Calculations on IrCo3Si4 (R3) (+1% uniaxial strain along [0001]) with GFN1-xTB (tight binding) yield a strain-induced change in total energy of 0.606 meV atom⁻¹ and an applied uniaxial stress (σ > 0 for tension) of 1.489 GPa. With r²SCAN, we obtain for a 2D form of WMoO₆ (in-plane strain: +2%, biaxial) a mean distance to the closest neighbouring atom of 1.779 Å, a vertical distance between the top and bottom atoms of 6.217 Å, a min. Mo–1NN distance of 1.669 Å and a maximum first-shell Mo–neighbour separation r_max of 2.170 Å. Calculations on Mg₂SnSiO₆ (#146) (biaxial ε_∥ = -1.5%, (0001) plane) with GGA-PBE yield an electron band mass of 0.38 m_e. With MACE-MPA-0+D3(BJ) (machine-learned potential), we obtain for Cu2CdSnO4 (C2/m) (+2% biaxial strain in the (001) plane) a cell volume per atom of 15 A^3/atom.